* NbMoAs4 (niobium molybdenum arsenide) (space group P2/m, #10): hybrid DFT (HSE06) formation energy per atom -0.5 eV/atom
* GaNbO4 (space group P2/c): hybrid DFT (HSE06) computed minimum vertical band gap 4.897 eV
* HfTaSSe3 (space group Pm, #6), 2D form, layer count 1: r²SCAN+D3(BJ) vacuum work function 5.0 eV
* CsAlSe2 (cesium aluminum selenide) (space group C2/c, #15), (1 0 0) slab, film 10.6 angstroms in thickness: PBEsol+D3 (remark: doubtful: it includes the strain energy of another functional's geometry) specific surface energy 0.3 J m-2
* HfTa3C4 (space group Cmmm), neutral O interstitial, 32-atom cell, from the pure elements: DFT (r2SCAN) ΔEf 1.7 eV
* HfTa5C6 (hafnium tantalum carbide) (space group P4/mmm, #123), neutral carbon monovacancy (site 2 of 4), supercell size: 48 atoms: DFT (r2SCAN) mean radial shift ⟨Δr⟩ of the defect's first neighbours (negative if inward) 0.066 Å, max. displacement of host atoms 0.076 Å
* AgCu2Al intermetallic (space group P4mm, #99), (1 1 0) slab, film 10.9 angstroms in thickness: DFT (r2SCAN) density of states within about 0.2 eV of the Fermi energy 0.329 states/eV per atom
* C11b Cr2Al, indium at the aluminum position, on 1 of 9 sublattice sites: DFT (r2SCAN) substitution energy E_sub 1.5 eV
* Ca2HfThBr12 (calcium hafnium thorium bromide) (space group Pmm2, #25), neutral bromine monovacancy (site 3 of 8), supercell size: 32 atoms: HSE03 computed max. energy gap near EF 1.497 eV, computed HOMO-LUMO gap 0.486 eV, net spin magnetic moment per cell 1 μ_B, maximum atom-resolved spin moment 0.247 μ_B
* BeHgZnS3 (beryllium mercury zinc sulfide) (space group Imm2, #44), phosphorus at the sulfur position (next to 2 Be), on 1 of 15 sublattice sites: hybrid DFT (HSE06) cell parameter a 3.765 Å, b-axis lattice constant 3.711 Å, length of lattice vector c 16.86 Å, average of the 2 shortest interatomic distances from the doping site 2.187 Å, relative change in mean atomic volume -0.007 %
* Mg3Hf2 intermetallic (space group R-3m, #166), (11-20) slab, film 11.1 angstroms in thickness: DFT (r2SCAN) density of states within about 0.2 eV of the Fermi energy 0.641 states/eV per atom
* B1 LuS: DFT (PBEsol) compression modulus 113 GPa
* Ta5Sb4 (space group I4/m), (001) surface, 5.3 Å film: DFT (r2SCAN) average nearest-neighbor distance 2.738 Å, z_max − z_min of the slab's atomic positions 4.294 Å, closest atom–atom distance 2.629 Å
* Sc4CoPd2Zn intermetallic (space group R-3m, #166): BEEF-vdW density of states within about 0.4 eV of the Fermi energy 0.709 states/eV per atom
* ScFe6Ge4 (scandium iron germanide) (space group R-3m, #166): DFT (PBEsol) (remark: not the ground state) single-crystal elastic constant C13 84.33 GPa, single-crystal elastic constant C33 280.8 GPa, single-crystal elastic constant C44 56.68 GPa, maximum atom-resolved spin moment 1.730 μ_B, Poisson's ratio from the Hill-averaged bulk and shear moduli 0.294, longitudinal acoustic velocity (polycrystalline average) 5.739 km s⁻¹
* Ge3Si (space group Pmc21), Al substituting for Ge (site 3 of 3), 1 in 24: vdW-DF-cx (remark: doubtful: it includes the strain energy of another functional's geometry) substitution energy E_sub 0.4 eV
* V2CrCo intermetallic (space group P4/mmm, #123), (1 1 0) slab, film 6.1 angstroms in thickness: DFT (r2SCAN) (remark: doubtful) magnetization M 0.3 μB/atom
* Sr3RhN3 (space group P63/m), In substituting for Rh, 1 in 4: v2-sregTM density of states within about 0.4 eV of the Fermi energy 0.615 states/eV per atom
* Sn2GeSi2 (space group P-1), Pb substituting for Sn (next to 1 Ge, 2 Si and 1 Sn), 1 in 12: HSE12s density of states within about 0.4 eV of the Fermi energy 0.042 states/eV per atom
* Li2ReBr6 (space group P-31m), sheet, 1 layer: rVV10 (remark: not the ground state) magnetization M 0.3 μB/atom
* Zr2PtNiGe4 (zirconium platinum nickel germanide) (space group Pm, #6), antimony at the germanium position (next to 2 Ni and 1 Pt), on 1 of 16 sublattice sites: optB86b-vdW (remark: doubtful: it includes the strain energy of another functional's geometry) substitution energy E_sub 0.3 eV
* Ag4Al3 (space group Cm), (010) surface, 4.4 Å film: DFT (r2SCAN) density of states within about 0.2 eV of the Fermi energy 0.448 states/eV per atom
* La6Sn2NO (space group Fm-3m, #225), carbon at the oxygen position, on 1 of 4 sublattice sites: DFT (r2SCAN) substitution energy E_sub 5.5 eV
* CdSr2Ca2O5 (cadmium strontium calcium oxide) (space group Cm, #8): hybrid DFT (HSE06) (remark: doubtful: it includes the strain energy of another functional's geometry) excess enthalpy over a mechanical mixture of C2/m CdSr4O5 and C2/m CdCa4O5 17.87 meV atom⁻¹
* ScMn2Al5 (space group I4/mmm), (100) surface, 9.8 Å film: DFT (PBEsol) computed Eg 0.0 eV
* NbMnCoGa intermetallic (space group F-43m, #216): DFT (PBEsol) mean atomic volume 13 Å³ per atom
* LaPu2B6C3 (space group R-3m, #166): DFT (PBEsol) (remark: not the ground state) density 8.828 g/cm³, average nearest-neighbor distance 1.750 Å, cell parameter a 6.562 Å, length of lattice vector c 11.02 Å, mean nearest-neighbour (NN) distance of plutonium for a coordination number of 6 2.610 Å, mean nearest-neighbour (NN) distance of lanthanum for a coordination number of 6 2.638 Å
* Hf4Co7Ge6 (hafnium cobalt germanide) (space group Im-3m, #229), lanthanum at the hafnium position, on 1 of 8 sublattice sites: PET-OMat-S (machine-learned potential) substitution energy E_sub 1.3 eV
* Hf5PtZn4 intermetallic (space group P4/mmm, #123): DFT (r2SCAN) density of states within about 0.4 eV of the Fermi energy 0.523 states/eV per atom
* BaNCOI (space group Pnma, #62), phosphorus at the carbon position, on 1 of 8 sublattice sites: DFT (r2SCAN) net spin magnetic moment per cell 1 μ_B, maximum atom-resolved spin moment 0.212 μ_B
* TiNb2Si2 (titanium niobium silicide) (space group P4/mbm, #127), indium at the silicon position, on 1 of 12 sublattice sites: optB88-vdW density of states within about 0.4 eV of the Fermi energy 0.395 states/eV per atom
* Cd3Mg2ZnSe5Te (space group Cm, #8): PET-MAD-S 1.6+D3(BJ) (machine-learned potential) transverse sound velocity vt of the polycrystalline aggregate 1.886 km s⁻¹, Debye temperature from elastic constants 209.0 K